{"compound": "C14 ZrV₂", "system": "(101̄0) slab, 4.5 Å film", "method": "PBEsol", "electronic density of states near the Fermi level (within about 0.2 eV) [states/eV per atom]": 1.376}
{"compound": "Sc₄GaC₂Bi", "space_group": "P6̄m2, No. 187", "system": "(112̄0) slab, 6.7 Å film", "method": "r2SCAN+D3(BJ)", "electronic density of states near the Fermi level (within about 0.2 eV) [states/eV per atom]": 0.265}
{"compound": "Ag₅Al₃", "space_group": "R3m, No. 160", "system": "(112̄0) slab, 4.4 Å film", "method": "r2SCAN+D3(BJ)-ATM", "electronic density of states near the Fermi level (within about 0.2 eV) [states/eV per atom]": 0.470}
{"compound": "BaIr₂BAs", "space_group": "I4mm, No. 107", "method": "HSE06", "electronic density of states near the Fermi level (within about 0.2 eV) [states/eV per atom]": 0.219}
{"compound": "TiV₂", "system": "film, in (101̄0) orientation,, about 13 Å thick, with Zn for the outermost V", "method": "PBEsol", "electronic density of states near the Fermi level (within about 0.2 eV) [states/eV per atom]": 1.527}
{"compound": "MgNi₄As₂", "space_group": "P4₂/mnm, No. 136", "system": "(0 0 1) slab, 7.3 Å film", "method": "r2SCAN+rVV10", "electronic density of states near the Fermi level (within about 0.2 eV) [states/eV per atom]": 0.894}
{"compound": "MnGeTe₃", "space_group": "R3̄, No. 148", "system": "two-dimensional crystal, 1 layer", "method": "mBEEF", "electronic density of states near the Fermi level (within about 0.2 eV) [states/eV per atom]": 0.526, "degree of spin polarisation around E_F [%]": 99.90, "max. atomic spin moment m_s [μB]": 4.147}
{"compound": "V10Mn", "space_group": "C2/m", "system": "(100) surface, 6.9 Å film", "method": "LDA", "electronic density of states near the Fermi level (within about 0.2 eV) [states/eV per atom]": 1.337}
{"compound": "Zr₃Mn₂Zn", "space_group": "P4/mmm, No. 123", "system": "(1 0 1) slab, 12.1 Å film", "method": "PBEsol", "electronic density of states near the Fermi level (within about 0.2 eV) [states/eV per atom]": 0.893, "degree of spin polarisation around E_F [%]": -8.13, "max. atomic spin moment m_s [μB]": 3.468}
{"compound": "SmAu₂Si₂", "space_group": "I4/mmm, No. 139", "method": "PBEsol", "electronic density of states near the Fermi level (within about 0.2 eV) [states/eV per atom]": 2.096, "degree of spin polarisation around E_F [%]": 86.65, "max. atomic spin moment m_s [μB]": 5.564}
{"compound": "ScCoBN", "space_group": "P4/nmm, No. 129", "system": "(1 0 0) slab, 9.9 Å film", "method": "r2SCAN", "electronic density of states near the Fermi level (within about 0.2 eV) [states/eV per atom]": 0.382}
{"compound": "Mg3La3Pt2Pd", "space_group": "P-62m", "system": "(10-10) surface, 6.6 Å film", "method": "HSEsol", "electronic density of states near the Fermi level (within about 0.2 eV) [states/eV per atom]": 0.577}
{"compound": "ZrMoSi", "space_group": "Pnma", "system": "(100) surface, 3.5 Å film", "method": "r2SCAN", "electronic density of states near the Fermi level (within about 0.2 eV) [states/eV per atom]": 0.875}
{"compound": "Ca2Pd6Sb3", "space_group": "P-62m", "system": "(10-10) surface, 13.2 Å film", "method": "optB88-vdW", "electronic density of states near the Fermi level (within about 0.2 eV) [states/eV per atom]": 0.444}
{"compound": "Zr5Fe4Co", "space_group": "P4/mmm", "system": "(110) surface, 8.9 Å film", "method": "r2SCAN", "electronic density of states near the Fermi level (within about 0.2 eV) [states/eV per atom]": 0.916, "degree of spin polarisation around E_F [%]": -31.39, "max. atomic spin moment m_s [μB]": 2.523}
{"compound": "WPt₅", "space_group": "Cmmm, No. 65", "system": "(1 0 0) slab, 7.8 Å film", "method": "r2SCAN", "electronic density of states near the Fermi level (within about 0.2 eV) [states/eV per atom]": 0.807}
{"compound": "SrNiGa₃", "space_group": "I4mm, No. 107", "system": "(1 0 0) slab, 8.5 Å film", "method": "HSE12s", "electronic density of states near the Fermi level (within about 0.2 eV) [states/eV per atom]": 0.467}
{"compound": "Zr₂FeIn", "space_group": "P4/mmm, No. 123", "system": "(1 1 0) slab, 8.9 Å film", "method": "r2SCAN", "electronic density of states near the Fermi level (within about 0.2 eV) [states/eV per atom]": 0.586, "degree of spin polarisation around E_F [%]": -0.37, "max. atomic spin moment m_s [μB]": 2.220}
{"compound": "Co₂Ge₃", "system": "film, in (010) orientation,, about 10 Å thick", "method": "LDA", "electronic density of states near the Fermi level (within about 0.2 eV) [states/eV per atom]": 0.461}
{"compound": "AuIn₈Bi₂", "system": "film, in (100) orientation,, about 8 Å thick (on the ordered crystal's own axes), with Sn for the outermost In", "method": "PBEsol+D3(BJ)", "remark": "doubtful", "electronic density of states near the Fermi level (within about 0.2 eV) [states/eV per atom]": 0.703}
{"compound": "K₂AlF₆", "space_group": "P3̄m1, No. 164", "method": "HSE06", "remark": "doubtful: a missing or small moment may come from starting with too little spin, or none", "electronic density of states near the Fermi level (within about 0.2 eV) [states/eV per atom]": 0.982}
{"compound": "Y₂Hf₂Ir₃", "space_group": "R3̄m, No. 166", "system": "(101̄1) slab, 3.9 Å film", "method": "HSE06", "electronic density of states near the Fermi level (within about 0.2 eV) [states/eV per atom]": 0.665}
{"compound": "NbIr", "system": "(101) film, about 9 Å thick, with Mn for the outermost Nb", "method": "vdW-DF2", "electronic density of states near the Fermi level (within about 0.2 eV) [states/eV per atom]": 0.866, "degree of spin polarisation around E_F [%]": -7.42, "max. atomic spin moment m_s [μB]": 3.704}
{"compound": "RhIn2", "space_group": "I4/mcm", "method": "PBEsol", "electronic density of states near the Fermi level (within about 0.2 eV) [states/eV per atom]": 0.491, "isotropic shear modulus μ (Hill approximation) [GPa]": 40.53, "Hill-averaged Young's modulus [GPa]": 106.5, "elastic modulus C11 [GPa]": 136.4, "elastic modulus C12 [GPa]": 98.37, "elastic modulus C13 [GPa]": 57.81}